Simulation summary

According to MACE-MPA-0 (machine-learned potential), Nb<sub>2</sub>ZrH<sub>4</sub> (space group I4<sub>1</sub>/a) has a formation energy per atom of -0.41 eV per atom.

At the DFT-PBEsol level, Li<sub>2</sub>H<sub>2</sub>SeO<sub>5</sub> (space group P2<sub>1</sub>) (uniaxial [001] strain of -0.8%) shows a maximum first-shell H–neighbour separation r<sub>max</sub> of 0.995 Å and an average Poisson strain of 0.222 %.

According to PET-OMat-S (machine-learned potential), Ga2PAs (space group P3m1) has a Hill-averaged shear modulus G<sub>H</sub> of 41.84 GPa, a Hill Young's modulus E<sub>H</sub> of 103.8 GPa, an elastic constant C<sub>11</sub> of 126.4 GPa, an elastic constant C<sub>12</sub> of 43.88 GPa, an elastic constant C<sub>13</sub> of 26.55 GPa and an elastic constant C<sub>33</sub> of 151.6 GPa.

At the DFT-PBE level, Sm2Cr15Ga2C3 (space group R-3m) shows a lattice parameter a of 8.772 Å and a unit-cell edge length c of 12.69 Å.